## KCuTe [P63/mmc], neutral Te self-interstitial, 24 atoms per supercell
HSE03 results
remark: doubtful
calculated width of the largest electronic gap close to E_F: 0.705 eV

## Sr4GaSi3 [Pmm2], Pb atom occupying a Ga lattice site, substituted fraction x = 1/4
r2SCAN meta-GGA results
remark: doubtful: the average over energy may be far from the value at the Fermi level itself, and can even change the other way
DOS near E_F (about ±0.4 eV): 0.305 states/eV per atom